{"formula": "MnNi3Ge2", "sg": "P6_3/mmc, No. 194", "xc": "r2SCAN+rVV10", "formation energy [eV per atom]": -0.29}
{"formula": "zinc orthostannate (Zn2SnO4)", "sg": "Pnma, No. 62", "lab value": "Zn2SnO4 (spinel, Fd-3m): density = 6.393 g/cm³ (X-ray density)", "xc": "r2SCAN", "density [g/cm³]": 5.18, "energy above competing phases [meV/atom]": 201, "cohesive energy [eV/atom]": 4.04}